{"formula": "orthorhombic CO2", "sg": "Pbcn", "xc": "r2SCAN+D3(BJ)", "energy relative to the P42/mnm structure [meV/atom]": 4.55}
{"formula": "cubic HgTe", "sg": "F-43m", "xc": "Stillinger-Weber (force field)", "energy relative to the P42/mnm structure [meV/atom]": -71.29}
{"formula": "tetragonal CSe2", "sg": "P42/mnm", "case": "initialized in the P41212 phase", "xc": "RPA@r2SCAN", "energy relative to the P42/mnm structure [meV/atom]": -23.22}
{"formula": "cubic BeO", "sg": "Fm-3m", "xc": "DFT-PBEsol", "energy relative to the P42/mnm structure [meV/atom]": 406.6}